SiH₂I on NbSi₂(10-12) with Si termination and an I precoverage of 5.2 per nm² (supercell area of 1.53 nm²) was studied in rev-vdW-DF2 (remark: this method missed its lab check on clean surfaces; the surface itself rearranges; an adsorbed state may be short-lived), where its ΔEf (vs. SiH₄(g), HI(g), H₂(g)) equals -1.40 eV.
atomic N coadsorbed with 10.7 preadsorbed CO per nm² on Mo(110) (supercell area of 1.12 nm²) was studied in r²SCAN+rVV10//rev-vdW-DF2 (remark: the same calculation in rev-vdW-DF2 missed its lab check on clean surfaces), where its energy of formation from NH₃(g) and H₂(g) equals 0.00 eV and its weakening of adsorption relative to the clean surface (positive if weaker) equals 0.95 eV.
Within HSE06, near-interface N vacancy in Si₃N₄/Si(111) (d = 2.4 Å into a-Si₃N₄ from interface 1, 3 Si nearest neighbors, EF − EV(Si) = 0, N₂-molecule chemical potential) (remark: one site in one model; the defect moves or rebonds away from this site; not checked against measurements) is found to have an E^f (q = -1) of 4.06 eV.
interstitial O near the interface of amorphous ZrO2 on amorphous Al2O3 (4.4 Å into the amorphous ZrO2 from interface 2, bonded to 2 O + 1 Zr at charge +2, bonded to 3 Zr at charge -2, Fermi level at the VBM of amorphous ZrO2, against O2 molecules) was studied in r2SCAN (remark: one site in one model; includes a wider rearrangement of the stack; the defect moves or rebonds away from this site; its depth differs with its charge; not checked against measurements), where its E^f (q = -2) equals 2.75 eV.
Within r²SCAN+rVV10//rev-vdW-DF2, the Rh(CH₂CHCH)(CO)₂/Rh(100) adsorption system (remark: the same calculation in rev-vdW-DF2 missed its lab check) is found to have an E_form using solid Rh and CH₄, H₂O and H₂ gases as references of 4.63 eV.
a near-interfacial C_i defect in the SiO₂-on-4H-SiC(11-20) structure (0.7 Å into the amorphous SiO2 from interface 2, bonded to 1 C + 1 O at charge +2, bonded to 1 O + 2 Si at charge -2, Fermi level at the VBM of 4H-SiC, against graphite) was studied in HISS (remark: one site in one model; not checked against measurements), where its E^f (q = +2) equals -1.03 eV.
CH₃CHI adsorbed on the Ru(0001) surface with 1.9 preadsorbed Cp ligands per nm² (supercell area of 1.59 nm²) was studied in r²SCAN+rVV10//rev-vdW-DF2 (remark: the same calculation in rev-vdW-DF2 missed its lab check on clean surfaces; an adsorbed state may be short-lived), where its ΔEf (vs. CH₄(g), HI(g), H₂(g)) equals 2.09 eV.
Within rev-vdW-DF2, SiBr2N(CH3)2 adsorbed on Si/Ti-terminated C54-TiSi2(131) (axes a < b < c) (remark: this method missed its lab check; a bond is so stretched that an adsorbate may be little more than its pieces; some starts fell apart, so it may be short-lived) is found to have a formation energy relative to CH₄(g), NH₃(g), SiH₄(g), HBr(g) and H₂(g) of -2.63 eV.